[r2SCAN+rVV10 with HSE06 band edges] Fm-3m PbSe(110) on I41/amd HfSiO4(100): E_v(PbSe) - E_v(HfSiO4) = 3.87 eV
[a dielectric-dependent hybrid + spin-orbit coupling] interface of BaSn0.5Hf0.5O3 with Pb0.5Ca0.5HfO3 grown on BaSn0.5Hf0.5O3(001): E_v(BaSn0.5Hf0.5O3) - E_v(Pb0.5Ca0.5HfO3) = -1.280 eV, calculated band gap E_g of BaSn0.5Hf0.5O3 = 6.440 eV, calculated band gap E_g of Pb0.5Ca0.5HfO3 = 4.443 eV
[r2SCAN+rVV10 with HSE06 band edges] BaS3(001)/Sc2O3(100) heterojunction: E_v(BaS3) - E_v(Sc2O3) = 1.86 eV, E_c(BaS3) - E_c(Sc2O3) = -1.37 eV
[a dielectric-dependent hybrid + spin-orbit coupling] interface of PbZrO3 with LaScO3 grown on SrSnO3(001) (remark: this method failed a lab check: barrier for electrons): E_c(LaScO3) - E_c(PbZrO3) = 1.936 eV